crystal, symmetry, case, experimental value, functional, remark, net magnetization [Bohr magnetons per atom]
PtNi3, P63/mmc, -, Ni0.75Pt0.25 (alloy): saturation moment per atom = 0.44 μB, r2SCAN, -, 0.7
Ti4Fe3Ir, P4/mmm, -, -, PBEsol+SOC, -, 0.1
Co4Ag, R-3m, -, -, r2SCAN, -, 1.5
Fe2Pt2NiAuCu2, P-4m2, 2/2 superlattice, -, r2SCAN, -, 1.0
Gd3InO, Pm-3m, -, -, HSE06, -, 4.4
SrCoPdGa, P21/m, 2/2 superlattice, -, r2SCAN, -, 0.4
Pt2Pd2Ni2AlGa, Pmmm, 1 + 1 superlattice, -, PBEsol+SOC, -, 0.1
nickel, -, -, saturation moment per atom = 0.605 μB, PBEsol, -, 0.6
V3Cr3Au2, R32, 1/1 superlattice, -, OFR2, doubtful, 0.2
TiVMo2Se4Te4, P3m1, 2/2 superlattice, -, rev-vdW-DF2, -, 0.1
Eu4As2O, I4/mmm, -, -, HSE12s, -, 4.0
D03 Fe3Ga, -, -, -, r2SCAN, -, 1.8
GdLuTi4Ir4, P4/mmm, 1/1 superlattice, -, r2SCAN, -, 0.8
GdScCu4, Pmma, 1 + 1 superlattice, -, PBEsol, -, 1.2
Ba2Mg4CoPt, Amm2, 1/1 superlattice, -, HSE06, -, 0.2
PuGa2, P6/mmm, -, -, PBEsol, -, 1.8
1T-vanadium(IV) telluride, P-3m1, -, -, r²SCAN+rVV10, -, 0.4
Au2NiRhO4, R-3m, 1/1 superlattice, -, r2SCAN, doubtful: two programs disagree under PBEsol, 0.1
Ce2CuAgO2S2, P-4m2, 1/1 superlattice, -, PBEsol, -, 0.2
Fe3Co2Ir2Cu, P4mm, 1/1 superlattice, -, MS-B86bl, -, 1.7
Co2NiAl, Fm-3m, -, -, PBEsol, -, 0.6
MnMoCo2Ni4, P4/mmm, 1/1 superlattice, -, PBEsol, -, 0.6
FeCoNi2, P4/mmm, -, -, WC, -, 1.4
SrCaIr2O6, C2/m, 2 + 2 superlattice, -, PBEsol+SOC, -, 0.0